First-principles data

midway position of the rigid shift by 1/6[11-2] across (111) in a random face-centred cubic Cu0.833Ni0.167 alloy, no solute enrichment or depletion by PBEsol on r²SCAN geometries (remark: not checked against measurements) → γ_GSF 216 mJ/m²
reaction Rh(acac)(CO)2* → Rh(CO)2* + acac* on Rh(111) precovered with 5.1 O per nm², 1.57 nm² cell, acac: acetylacetonate by harmonic transition-state theory on r²SCAN+rVV10//rev-vdW-DF2 (remark: the same calculation in rev-vdW-DF2 missed its lab check on clean surfaces' barriers; the barrier may be too high, as the path starts above the reactants' lowest state; the slab's lower magnetic state isn't used; may be too fast, as any rise to the separated fragments isn't counted) → log10 of the forward rate coefficient in s⁻¹ at 200 °C -1.0, log10 of the forward rate coefficient in s⁻¹ at 300 °C 1.6, log10 of the forward rate coefficient in s⁻¹ at 400 °C 3.5, log10 γ (reaction probability per gas-phase collision with the surface, no blocking by the layer, 300 °C) 0.0
amorphous In-Zn-O with In:Zn = 1:5, Zn atom (bonded to 5 O; to 4 O without the defect; 3.92 Å from the defect) at interstitial H (charge -1; as H on metal; nearest metals Zn at 1.6 Å, Zn at 1.9 Å, Zn at 2.4 Å, Zn at 2.4 Å and Zn at 2.9 Å) by LAK on r²SCAN geometries (remark: such values missed their lab check; a learned potential made the glass; usually not the lowest form at this charge) → nuclear quadrupole coupling constant C_Q of ⁶⁷Zn -18.7 MHz
Si2N2O in the amorphous state, reaction Si-N + HF → Si-F + H-N of one molecule with one Si-N bond, at one Si–N bond (1.73 Å) chosen for its low-lying transition state, where the attacked Si has 3 O and 1 N neighbors and the leaving N has 3 Si, at 116° and 123° to the bond by rev-vdW-DF2 on r²SCAN+rVV10 geometries (remark: the same calculation in r2SCAN+rVV10 missed its lab check on reaction energies; a learned potential made the glass; the attacked bond doesn't fully break) → energy of reaction from the separated gas molecule and glass, negative when energetically favored -0.39 eV
o-phase Hf0.5Zr0.5O2(100) on an amorphous SiO2 layer, O atom (bonded to 2 Hf at 2.09 to 2.10 Å and 1 Zr at 2.21 Å; 2.5 Å from the defect's centre; 5.5 Å into the orthorhombic Hf0.5Zr0.5O2 from the interface) at an O vacancy (charge +2; 3.0 Å into the orthorhombic Hf0.5Zr0.5O2 from the interface) in a stack by HSE06 ΔSCF (remark: atoms' shifts narrowly missed their lab check; one small model of the interface; the alloy is an ordered stand-in) → O 1s BE shift vs. the same atom without the defect 0.61 eV
zinc-blende SiGe, vanadium at an interstitial site, ordered phase of the alloy, minimum-energy defect configuration at each q by DD-r²SCAN (remark: the spin is unsure; not checked against measurements) → relaxation volume at charge +1, Fermi level at the top of the valence band 9.6 Å^3, relaxation volume (charge state +1, electron reservoir at the CBM) 7.0 Å^3, biaxial strain coefficient of the defect formation energy ((001) plane, tensile positive), lowest value over all orientations, charge state +1, Fermi energy at the valence-band edge -79 meV/%, max. slope of formation energy vs. (001) biaxial tensile strain across orientational variants of the defect, q = +1, EF = VBM -62 meV/%, dE_f/dε for uniaxial stress ∥ [110] (ε > 0 in tension, q = +1, EF = E_VBM, min. over orientations) -38 meV/%, max ∂E_form/∂ε for [110] uniaxial stress, tension positive, maximum taken over orientations, charge state q = +1, εF = VBM -30 meV/%
ruthenium (space group P63/mmc), Ti substituting for Ru at the I1 intrinsic stacking fault on (0001) by r²SCAN (remark: this method missed its lab check) → Δγ per 1% of sites (dilute random solution estimate) -8.7 mJ/m²
wet-etch reaction in which aqueous HF2⁻ breaks the Si-Si bond of silicon modeled as a Si(SiH3)2(OH)-SiH3 cluster, 1 further explicit water, etchant at 1 mol/L, associative path by ωB97M-V/SMD//B3LYP-D4 (remark: this method missed its lab check; no saddle was found, so a constrained structure stands in for it; with so few waters the separated reactants lie too high, so the etchant seems too reactive) → ΔG‡ of TS2 (Si–Si scission, 25 °C) measured from the separated reactants 73.9 kJ/mol
low-density a-InGaZnO4 (ρ = 5.24 g/cm³), Zn atom (neighbours O at 1.87, 1.88 and 1.94 Å; nearest metal Ga at 2.68 Å; 2.35 Å from the defect) at an O vacancy (charge +1; the missing O was bonded to 1 In, 1 Ga and 1 Zn; nearest metals Ga at 1.6 Å, Zn at 2.4 Å, In at 3.3 Å, Zn at 3.3 Å and Zn at 3.4 Å) by LAK on r²SCAN geometries (remark: not checked against measurements; a learned potential made the glass; the isotropic part lacks core polarization; this form is never the stable one in HSE06) → isotropic ⁶⁷Zn hyperfine coupling constant -0.9 MHz, principal value of A(⁶⁷Zn) with the smallest magnitude -4.3 MHz, ⁶⁷Zn hyperfine tensor eigenvalue of second-largest magnitude -5.2 MHz, largest-magnitude principal value of the ⁶⁷Zn hyperfine tensor 6.7 MHz
pseudomorphic Fe on clean MgO(100) by r²SCAN+rVV10 → equibiaxial mismatch strain εxx = εyy relative to the film's own bcc (100) (tensile > 0) 3.9 %
gas-phase reaction Si(NiPr2)(OMe)3 → Si(OMe)3 + NiPr2 by PBE0-D3(BJ) → d(Si-N) to the leaving ligand in the reactant 1.693 Å, Σ(Wiberg-Mayer bond orders) to the leaving ligand 0.87, reciprocal of the compliance constant of the bond that breaks 469 N/m, atoms-in-molecules (AIM) charge on the leaving ligand in the reactant -0.76 e, unrelaxed electronic dissociation energy 445 kJ/mol
second transition state in the aqueous cleavage of the Ti-N bond of Ti(OH)3-NH2 (a cluster model of the oxidised surface of a nitride of Ti) by H2O2 (keeping its O-O bond), 3 further explicit waters, etchant at 1 mol/L, a path on which the metal first binds the new group; at this point: H transfer by ωB97M-V/SMD//B3LYP-D4 → Ti–N(leaving group) Wiberg bond index 0.34, intrinsic atomic orbital partial charge on the central titanium atom 1.41 e, IAO charge on the leaving N -0.80 e
amorphous SiN:H network in which H makes up 20% of the atoms (Si44N62H26 cell), reaction Si-H + CH3OH → Si-OCH3 + H2 of one molecule with one Si-H bond, cleavage of one typical 1.48 Å bond between the attacked Si (bonded to 1 H, 3 N) and H (bonded to 1 Si) by PBE0-D3(BJ) on r²SCAN+rVV10 geometries (remark: barely checked against measurements; the glass is a bond-switching model; probably about 0.2 eV too low, to judge by coupled cluster on molecules) → energy of the transition state with respect to the separated reactants (free molecule and glass) 2.02 eV, activation barrier ΔE‡ referenced to the molecule's most stable precursor state at the bond 2.10 eV
CF3CHF⁻(g) → C2HF3⁻(g) + F(g), parent molecule: 1,2,2,2-tetrafluoroethyl radical by ωB97M-V//ωB97X-D3(BJ) (remark: not checked against measurements) → 0 K dissociation energy 5.01 eV
amorphous In-Ga-O with In:Ga = 2:1, In atom (bonded to 5 O; 3.34 Å from the defect) at interstitial H (charge -1; as H on metal; nearest metals In at 1.9 Å, In at 1.9 Å, Ga at 2.5 Å, Ga at 2.6 Å and In at 3.2 Å) by r²SCAN (remark: not checked against measurements; a learned potential made the glass; usually not the lowest form at this charge; includes a lasting rearrangement of the glass; without the cell's charged background, about 0.2 eV higher per unit of positive charge; with the core hole its sign may differ) → initial-state In 1s core-level binding energy shift relative to the In average in the defect-free film -0.27 eV, change in the atom's initial-state In 1s binding energy on introducing the defect -0.14 eV
amorphous Al2O3 surface with an OH density of 7.2 nm⁻², reaction O-H* + Hf(NEtMe)4 → O-Hf(NEtMe)3* + HNEtMe (Hf(NEtMe)4 = tetrakis(ethylmethylamido)hafnium), 2.22 nm² supercell, gas pressure 10 Pa by transition-state theory on rev-vdW-DF2//r²SCAN+rVV10 (remark: this method missed its lab check on sticking probabilities; an upper limit; no saddle was found; one patch of a glass that a learned potential made; the slab has a lower form; with estimated vibrations) → log10 of the reaction probability at 250 °C 0.0
clean tungsten (110) surface, reaction Mo(NtBu)2(NMe2)2 → Mo(NtBu)(NMe2)2* + NtBu* (Mo(NtBu)2(NMe2)2 = bis(tert-butylimido)bis(dimethylamido)molybdenum) at a full inhibitor layer of acetylacetone (enol) (bound by Hacac → C5H7O2* + ½ H2; 2.7 per nm²), slab cell with a surface area of 1.48 nm² by optB88-vdW//r²SCAN+rVV10 (remark: not checked against measurements; from a constrained structure, not a true saddle) → apparent barrier (transition state vs. separated reactants) 7.52 eV, ETS − EIS, with the adsorbed state as initial state (IS) 8.60 eV, ΔETS, inhibited minus uninhibited surface, each at its best site 12.01 eV
amorphous Si3N4 with 4.3 NH2 and 4.3 NH per nm², reaction [C5H7O2]* + RuCp2 → C5H5* + [C5H7O2]Ru(C5H5) (RuCp2 = bis(cyclopentadienyl)ruthenium) at a full inhibitor layer of acetylacetone (enol) (bound by Hacac + NH2* → C5H7O2* + NH3; 3.4 per nm²), less one molecule per cell,, 1.16 nm² cell by optB88-vdW//r²SCAN+rVV10 (remark: not checked against measurements; from a constrained structure, not a true saddle; its edge-sharing tetrahedra may be unusually reactive; one patch of a glass that a learned potential made; the slab has a lower form) → apparent barrier (transition state vs. separated reactants) 4.67 eV, ETS − EIS, with the adsorbed state as initial state (IS) 5.57 eV
beryllium-doped zinc blende ZnO, 50 at.% on the cation sublattice, stress-free, Zn24Be24O48 SQS supercell, one configuration by r²SCAN+rVV10 (remark: the same calculation in HSE06 missed its lab check) → computed E_gap (counting any defect levels) 2.95 eV
3C-SiC (space group F-43m), interstitial Cr by DD-RSH-CAM (remark: a lower state may be missing; less sure for a partly filled d or f shell; this method missed its lab check) → (2+/+) defect level above the top of the valence band 0.89 eV, (2+/+) defect level below the bottom of the conduction band 1.55 eV
amorphous SiO2 surface with an OH density of 4.1 nm⁻², reaction O-H* + CoCp2 → O-Co(C5H5)* + CpH (CoCp2 = bis(cyclopentadienyl)cobalt), 1.45 nm² supercell, gas pressure 10 Pa by transition-state theory on HSE06-D3(BJ)//r²SCAN+rVV10 (remark: r2SCAN+rVV10 missed its lab check on sticking probabilities; a spin crossing wasn't calculated; its electronic state is in doubt; one patch of a glass that a learned potential made; other bonds change too; the slab has a lower form) → log10(r_net / s⁻¹) per site at 150 °C, competing reactions neglected -2.4, log10(r_net / s⁻¹) per site at 250 °C, competing reactions neglected -2.1, log10(r_net / s⁻¹) per site at 350 °C, competing reactions neglected -1.9, log10(r_net / s⁻¹) per site at 450 °C, competing reactions neglected -1.8
HfSiO4 (space group I41/amd), vacancy of Hf, charge -1, spin 1/2, about C1 symmetry, nucleus: Si with 4 O at 1.58 to 1.66 Å, 3.24 Å from the atom with the most spin by r²SCAN on HSE06 geometries (remark: this charge is never the stable one) → spin density integrated over the atom's Voronoi cell -0.001 electrons
Cl dopant at the O site of amorphous In-Ga-O with cation ratio In:Ga = 1:2, site-averaged by DD-PBE0 (remark: a learned potential made the glass; not checked against measurements; some of its traps are shallow in r2SCAN, and may ionise in a larger cell) → (+/-) defect level below the bottom of the conduction band -0.14 eV
bixbyite In2O3 (space group Ia-3), vanadium (V, which isn't a vacancy) on In's site, on the In site with 6 O neighbours at a mean 2.19 Å, net spin 0 μB at charge +2 and 1 μB at charge +1 by DD-r²SCAN (remark: the host also self-traps holes; such barriers missed their lab check, and real ones can be far lower) → classical hole-capture energy barrier from the crossing of the configuration-coordinate curves, initial charge +1 0.19 eV, ΔEb for h⁺ capture (Marcus), initial charge state +1 0.09 eV